Computed values

Q: What does rVV10 give for monoclinic AsBi5 (space group Cm)?
A: The cell volume per atom is 35.5 Å3/atom.

Task: estimate the vdW-DF3-opt2 result for tetragonal SnCaTe2 (space group P4/mmm).
Answer: cell volume per atom 31.8 Å3/atom

Q: What does r2SCAN-L give for rhombohedral CrMo3ZrHf (space group R3m)?
A: The cell volume per atom is 17.4 Å3/atom.

Task: estimate the HSE06 result for tetragonal Sr3BaCl4F4 (space group I4mm).
Answer: cell volume per atom 23.0 Å3/atom

Task: estimate the optB88-vdW result for orthorhombic AlAgSSe (space group I2_12_12_1).
Answer: cell volume per atom 23.1 Å3/atom

Task: estimate the LDA result for trigonal VZrI6 (space group P-31m) (P = 2 GPa) (remark: not the ground state).
Answer: cell volume per atom 30.9 Å3/atom

Q: What does LDA give for tetragonal K2GeF2Cl4 (space group I4/mmm)?
A: The cell volume per atom is 20.6 Å3/atom.

Task: estimate the r2SCAN+D3(BJ)-ATM result for monoclinic ZnTeO4 (space group P2/c) (P = 8 GPa).
Answer: cell volume per atom 10.6 Å3/atom

Task: estimate the rev-vdW-DF2 result for cubic AlCuIrMg (space group F-43m).
Answer: cell volume per atom 14.1 Å3/atom

Q: What does GGA-PBEsol give for Mg5SeTe4 (space group I-4m2)?
A: The cell volume per atom is 31.8 Å3/atom.

Q: What does GGA-PBEsol give for monoclinic PbCs2Br4 (space group C2/m) ((010)-plane biaxial strain: +1%)?
A: The cell volume per atom is 39.0 Å3/atom.

Q: What does GGA-PBEsol give for RbCaAt3 (space group P63/mmc)?
A: The cell volume per atom is 47.0 Å3/atom.